First-principles data

the transition state in the aqueous oxidation of the Ge-Ge bond of GeH3-GeH3 (a cluster model of germanium) by H2O2 with F⁻, 3 further explicit waters, etchant at 1 mol/L, its parts already together, one-step oxidation; at this point: 2 Ge-O bonds form, Ge-Ge breaks, O-O breaks and H transfer
functional: B3LYP-D4/C-PCM
Ge–Ge distance to the leaving group: 2.547 Å
magnitude of the imaginary frequency ν‡: 533 1/cm
Ge-O distance (forming bond): 2.306 Å
forming bond–leaving group bond angle: 56 degrees

the first intermediate in the aqueous cleavage of the Ge-Ge bond of Ge(GeH3)(OH)2-GeH3 (a cluster model of germanium) by F⁻, 2 further explicit waters, etchant at 1 mol/L, associative path; at this point: adduct
functional: B3LYP-D4/C-PCM
Ge–Ge distance to the leaving group: 2.439 Å
Ge–F bond distance (new bond): 2.053 Å
entering group–reaction centre–leaving group bond angle: 86 degrees